Computed values

compound & space group & system & functional & result \\
\hline
C40 NbSi2 & P6222 & - & r²SCAN & crystal elongation from the Wulff construction 1.09; Wulff shape flatness 1; Wulff-averaged surface energy 2.007 J/m2; 5 nm particle formation energy -0.302 eV atom⁻¹; particle sphericity from the Wulff construction 0.95 \\
Fe$_{3}$CoAl$_{4}$ & P4/mmm & - & GGA-PBEsol & calculated density 6.07 g/cm^3; ΔE vs. competing phases 1 meV per atom; DOS(E$_{F}$) 0.85 per eV per atom \\
SbPO$_{4}$ & P2$_{1}$/m & scheme: MBD-FI, parts: layers & HSE06+MBD-FI (on r2SCAN+rVV10's structures) & HSE06+MBD-FI exfoliation energy 23.0 meV/Å^2 \\
ScNb$_{2}$Al$_{4}$ & I4/mmm & - & r²SCAN & V/N 17.8 A^3/atom \\